At the DFT (r2SCAN) level, Ti on Ga's site with added H near the interface of amorphous Al2O3 on amorphous InGaZnO4 (2.2 Å into the amorphous InGaZnO4 from interface 1) (remark: one site in one model; not checked against measurements) shows an E_b(H) at E_F = E_V of a-InGaZnO4 (vs. free H atom, E_b > 0 means bound) of 4.61 eV, a binding energy E_b referenced to an isolated H atom, positive for a bound state, for the Fermi level at the middle of the amorphous InGaZnO4 band gap of 3.85 eV and an energy gain on capture of a free H atom (positive if bound), Fermi level at the a-InGaZnO4 conduction band minimum of 3.10 eV.
At the RPBE//rev-vdW-DF2 level, an adlayer of atomic N on N-terminated ε-TaN(10-11) (slab cell with a surface area of 1.12 nm²) (remark: not checked against measurements) shows a ΔE_f per adsorbate at 0.9 nm^-2 vs. N2(g), mean of -1.22 eV, a ΔE_f per adsorbate at 3.6 nm^-2 vs. N2(g), mean of -1.14 eV and a ΔE_f per adsorbate at 4.5 nm^-2 vs. N2(g), mean of -0.75 eV.
At the DFT (r2SCAN) level, a Ga atom (bonded to 4 O at 1.83 to 1.89 Å) in low-density amorphous structure of InGaZnO4 at 4.75 grams per cubic centimetre (undefected host, quenched structure no. 8) (remark: such values missed their lab check; a learned potential made the glass) shows a gallium-71 quadrupolar coupling C_Q of -17.8 MHz and an asymmetry parameter of the nuclear quadrupole interaction of 0.45.
At the LAK on r2SCAN geometries level, an O atom (bonded to 4 In at 2.13 to 2.29 Å) in amorphous In2O3 (undefected host, quenched structure no. 3) (remark: such values missed their lab check; a learned potential made the glass) shows an electric quadrupole coupling constant C_Q of the O-17 nucleus of -1.96 MHz.
According to DFT (LDA), Ca and Ta co-doped wurtzite GaN (25% and 12.5% of cation sites, respectively) (stress-free, Ga30Ca12Ta6N48 SQS supercell, one configuration, monodomain) (remark: not checked against measurements) has a C11 of 206 GPa, a C12 of 98 GPa, a C13 of 85 GPa, a C33 of 160 GPa and a C44 of 44 GPa.
At the r2SCAN+rVV10 level, the reaction OH* + CF3COOH → O2CCF3* + H2O (surface group's replacement) on hydroxylated m-HfO2(-111), OH_t = 2.3 nm⁻² and OH_br = 2.3 nm⁻² (t = terminal, br = bridging) (in-plane supercell area 1.31 nm²) (remark: the saddle covers only a later part of the step; the saddle may be that of another motion) shows a zero-point vibrational correction to E_a, from the start of the path of -0.02 eV and a zero-point energy correction to the transition-state energy relative to the separated reactants of 0.00 eV.
According to ωB97X-D3(BJ), gaseous IrCl2(NH2)⁺ (doublet, cation of: amidodichloroiridium) has a ZPE of 0.811 eV, a lowest harmonic frequency of 109 1/cm and a highest harmonic frequency of 3582 1/cm.
At the r2SCAN+rVV10 level, the C54 TiSi2(001) / one sheet of h-BN / C54 TiSi2(001) junction (listed from the bottom up, matched at 1:4:1 surface cells, strained by up to 2.8%, each crystal's close-packed rows turned from the last one's by 29° then 29°, with a the shortest axis and c the longest, taking the sheet's zigzag rows) (remark: an idealized interface) shows an interlayer spacing (between the lower TiSi2 and the h-BN) of 2.98 Å, a shortest Si-B distance (between the lower TiSi2 and the h-BN) of 3.06 Å, a shortest Si-N distance (between the lower TiSi2 and the h-BN) of 3.33 Å, a shortest Ti-B distance (between the lower TiSi2 and the h-BN) of 3.22 Å and a shortest Ti-N distance (between the lower TiSi2 and the h-BN) of 2.63 Å.
According to B2GP-PLYP-D3(BJ)//ωB97X-D3(BJ), the gas-phase dissociative electron attachment e⁻ + Cu(hfac)(vtms) → Cu(vtms) + hfac⁻ (hfac: hexafluoroacetylacetonato, vtms: vinyltrimethylsilane) (remark: not checked against measurements) has a thermochemical onset at 0 K of 1.35 eV.
According to detailed balance with unit sticking on optB88-vdW//rev-vdW-DF2, HI adsorbed on Mo(110) (remark: the same calculation in rev-vdW-DF2 missed its lab check on binding energies; some starts fell apart, so it may be short-lived) has a lg(k_des/s⁻¹) at T = 200 °C of 6.1, a lg(k_des/s⁻¹) at T = 300 °C of 7.6 and a lg(k_des/s⁻¹) at T = 400 °C of 8.7.
At the rev-vdW-DF2 level, the band of the As-H stretch of AsH2 bonded to Si (the higher in wavenumber of 2 such; one mode per cell) at the reacting site after the step AsH3(g) → AsH2* + H* (at the two atoms of one dimer (bare Si and bare Ge)) on (2×1) reconstruction of clean Si(001) (2.4 nm² per periodic cell) (remark: the product may have lower forms) shows a harm. freq. of 2054 1/cm.
According to scalar-relativistic r2SCAN, an isolated pair of neutral C and Sb atoms (lowest electronic state found, spin-unrestricted) has a ⟨S²⟩ value at R = 0.2 Å of 0.75, a ⟨S²⟩ value at R = 0.25 Å of 0.76, a ⟨S²⟩ value at R = 0.3 Å of 0.76, a ⟨S²⟩ value at R = 0.35 Å of 0.76, a ⟨S²⟩ value at R = 0.4 Å of 0.75 and a ⟨S²⟩ value at R = 0.45 Å of 0.75.
At the hybrid DFT (HSE06) level, O on As's site with added H near the interface of Al2O3 on As-terminated In0.5Ga0.5As(001) (4.4 Å deep in In0.5Ga0.5As, interface 1, top As-terminated In0.5Ga0.5As(001)/Al2O3 interface) (remark: one site in one model; shallow levels aren't counted; its depth differs with its charge) shows an energetically favoured charge state with E_F at the top of the In0.5Ga0.5As valence band of 2 e and an equilibrium charge state with E_F at the conduction band edge of In0.5Ga0.5As of 0.00 e.
According to ωB97M-V//ωB97X-D3(BJ), gaseous TeCl(NHMe) (name: chloro(methylamido)tellurium) has a ΔE for cation relaxation from the neutral equilibrium structure of -0.31 eV and an energy change of the anion on relaxation from the neutral geometry of -1.23 eV.
At the DFT (PBEsol) level, Ca and Ti co-doped wurtzite GaN (16.7% and 16.7% of cation sites, respectively) ((0001) thin film under -2% biaxial strain, one quasirandom Ga32Ca8Ti8N48 supercell) (remark: not checked against measurements) shows a thickness-extensional coupling factor squared, k_t² of 1.6 %.
According to r2SCAN+rVV10 with PBEsol's Born charges and ε∞, a (001) rs-MgO/rs-BeO SL (7 and 1 cation planes in turn, stress-free, space group P21, pseudocubic axes a ≤ b, single domain at 0 K and fixed strain) (remark: not checked against measurements; functionals give different space groups; r2SCAN+rVV10 misses the rise in permittivity seen in real (Be,Mg)O films) has an out-of-plane dielectric constant between fields of ±1 MV/cm of 10.9, an electric-field-induced polarisation along the stacking direction at 1 MV/cm of 0.87 μC/cm² and a stored energy density U at 1 MV/cm along the stacking direction of 0.44 J/cm³.
According to hybrid DFT (HSE06), a Si atom (bonded to 4 O at 1.58 to 1.62 Å; 3.8 Å from the defect's centre; 3.3 Å into the amorphous SiO2 from the interface) at interstitial C (charge +2; 3.9 Å into the amorphous SiO2 from the interface) in a stack of SiO2 on 4H-SiC(11-20) (remark: one small model of the interface; includes a wider rearrangement of the stack; not converged with the cell's size) has a silicon partial atomic charge (IAO scheme, ground state) of 1.86 e.
According to r2SCAN + transition-state theory with a kT/h prefactor, the •Ga≡N3 defect near the Al2SiO5/GaN(0001) interface (0.9 Å into the GaN from interface 1, the Ga face, (0001), of GaN against Al2SiO5, total charge 0, reaction: Ga• + H2 → Ga-H + H) (remark: one path at one site in one model; the released atom ends up bonded, not free; not checked against measurements) has a decadic logarithm of the forward rate constant in 1/s, corrected for zero-point energy, at 125 °C of 7.2 and a decadic logarithm of the forward rate constant in 1/s, corrected for zero-point energy, at 400 °C of 9.8.
According to ωB97M-V/SMD//B3LYP-D4, aqueous-phase Si–Br scission of SiH3-Br by the OH⁻ ion (with 3 extra water molecules treated explicitly, 1 mol L⁻¹ etchant, direct pathway involving no adduct) (remark: this method missed its lab check) has a relative electronic energy of the pre-reactive complex (separated reactants set to zero) of -16.6 kJ mol⁻¹ and an electronic energy of the post-reaction complex with respect to the separated reactants of -173.2 kJ mol⁻¹.
According to PW6B95-D3(BJ)//ωB97X-D3(BJ), the gas-phase reaction Si(CH3)2(N(CH3)2)2 + cyclo[NHSiH2NHSiH2] → Si(CH3)2(N(CH3)2)(cyclo[NSiH2NHSiH2]) + HN(CH3)2 (second reactant: a molecular model of a silazane ring of two Si; surface modeled: silicon nitride) (remark: not checked against measurements; a structure keeps a stray imaginary mode) has an enthalpy of reaction at 298 K of -28.8 kJ mol⁻¹.
According to r2SCAN+rVV10, Sr5Ti4O13 in the Ruddlesden-Popper structure ((001) film at -0.5% biaxial strain, space group Ccce) (remark: not checked against measurements) has a strain energy referenced to the fully relaxed, stress-free cell of 13.7 meV per formula unit and a mean in-plane stress σ_∥ (tension positive) of -1.6 GPa.
At the HSE06 on r2SCAN geometries level, an In atom (neighbours O at 2.08, 2.08, 2.14, 2.31 and 2.31 Å; nearest metal Zn at 3.17 Å; 4.2 Å from the defect) at an O vacancy (charge +1; the missing O was bonded to 2 In and 2 Zn; nearest metals In at 1.9 Å, In at 2.3 Å, Zn at 2.3 Å, Zn at 2.4 Å and Zn at 3.4 Å) in amorphous indium gallium zinc oxide with an atomic ratio of In:Ga:Zn = 1:3:2 (remark: not checked against measurements; a learned potential made the glass; this method's Ga and In couplings were 30 to 70% too small in two measured radicals; the isotropic part lacks core polarization; this form is never the stable one in HSE06) shows an A_iso(¹¹⁵In) of 407 MHz, a principal hyperfine parameter A_ii of ¹¹⁵In (smallest in magnitude) of 402 MHz, a ¹¹⁵In HFCC (intermediate-magnitude principal component) of 402 MHz and a largest-magnitude principal value of the ¹¹⁵In hyperfine tensor of 418 MHz.
At the RPBE//rev-vdW-DF2 level, the decomposition of surface-bound CHCHC(CC)CHCHCC to surface-bound CCHC(CC)CHCHCC and hydrogen adatom on Ru(0001) (remark: not checked against measurements) shows a reaction energy with each species adsorbed separately of -0.28 eV.
According to CCSD(T)//ωB97X-D3(BJ), gaseous TiCl(NH2) (name: amidochlorotitanium) (remark: not checked against measurements; spin-contaminated) has a vertical electron affinity (VEA) of 0.84 eV, an EA (adiabatic) of 0.93 eV and a vertical detachment energy (VDE) of the anion of 0.96 eV.
According to r2SCAN+SOC + Boltzmann transport, SrAg2Si2 (I4/mmm) (remark: the same calculation in r2SCAN missed its lab check) has a ρ_ph along the a axis at 373 K of 15.6 uOhm cm, an electron-phonon resistivity at 373 K along [001] of 9.96 uOhm cm and a direction-averaged phonon-limited resistivity at 373 K of 13.1 uOhm cm.
At the ωB97X-D3(BJ) level, the transition state of the gas-phase protolysis SiHCl3 + CH3OH → SiCl3OCH3 + H2 (singlet path) shows an absolute frequency of the imaginary mode of 1343 1/cm, a r(Si–H) for the extra bond linking the two reactants of 1.86 Å, a MBO of the extra Si–H bond between the two reactants of 0.19 and a sum of Hirshfeld charges on the atoms of the first reactant of -0.17 e.
According to r2SCAN+rVV10, a C atom (in C4H12NSi; bonded to 3 H and N; one of 2 alike) of reacted SiMe3(NMe2) (split into C4H12NSi (on Ga and N) and CH3 (on Ga)) on clean GaN(10-10) (coverage = 1.01/nm2) (remark: other products may be lower) has a C–H bond length of 1.09 Å, a C–N bond length of 1.49 Å and a vertical distance above the highest heavy atom of the adsorbate-free surface of 2.5 Å.
According to PBEsol + Kubo-Greenwood, a random distribution of aluminum vacancies in PdAl (P2_13) (12% of Al sites, equivalent to 6.2 per 100 total lattice sites, no thermal vibrations, isotropic average) (remark: not checked against measurements) has a ρ_res of 66.8 uOhm cm and a residual resistivity per unit defect concentration of 11 μΩ cm per % of sites.
At the LAK on r2SCAN geometries level, an O atom (neighbours Ga at 1.84 Å (which has 4 O), Ga at 1.87 Å (4 O), Ga at 2.13 Å (4 O); 4.8 Å from the defect) at an O vacancy holding one H (charge 0; as H on metal; the missing O was bonded to 3 Ga; nearest metals Ga at 1.5 Å, Ga at 2.0 Å, Ga at 2.7 Å, Zn at 2.8 Å and Zn at 3.4 Å) in amorphous GaZnO_x (Ga/Zn = 2/1) (remark: not checked against measurements; a learned potential made the glass; this form is never the stable one in HSE06) shows a one-third of the trace of the ¹⁷O hyperfine tensor of -155 MHz, a ¹⁷O HFC tensor principal value of least magnitude of -144 MHz, a ¹⁷O hyperfine tensor eigenvalue of second-largest magnitude of -144 MHz and an oxygen-17 principal hyperfine parameter A of largest magnitude of -179 MHz.
At the a collision-limit estimate on ωB97M(2)//PBE0-D3(BJ) level, the gas-phase reaction GaCl2(OPh) → GaCl2 + OPh (remark: not checked against measurements) shows a maximum possible log10 k∞ at 200 °C, k∞ in s⁻¹ of -13.5, a maximum possible log10 k∞ at 300 °C, k∞ in s⁻¹ of -7.8 and a maximum possible log10 k∞ at 400 °C, k∞ in s⁻¹ of -3.7.
At the RPBE//r2SCAN+rVV10 level, the etch step *NbOF + *F → NbOF2(g) (the Nb is an adatom, and takes F from the terrace) on Nb(110) with 7.3 F per nm² on its terrace (1.23 nm² cell) (remark: not checked against measurements) shows a ΔE_r for forming the adsorbed products, before they desorb of 0.36 eV.
At the r2SCAN with HSE06 band edges level, Cl at an interstitial site (Cl_i) in wurtzite InN (at Δμ(Cl) = -1.95 eV vs. the element) (remark: an unsure finite-size correction; a lower state may be missing; not checked against measurements) shows a defect formation energy at the valence band maximum (q = +1) of 3.90 eV and a midgap formation energy of 4.24 eV.